Simulation summary

Q: What does harmonic transition-state theory on RPBE//rev-vdW-DF2 give for HF* → F* + H* on F-precovered Ir(111) (7.8 F atoms/nm²) (slab area 1.03 × 10⁻¹⁴ cm² per cell) (remark: only an estimate, as no saddle converged; may be too fast, as any rise to the separated fragments isn't counted; a reactant or product has no intact minimum)?
A: The lg(k<sub>rev</sub>/s⁻¹) at 300 °C, site-normalised, unit coverages is 8.2.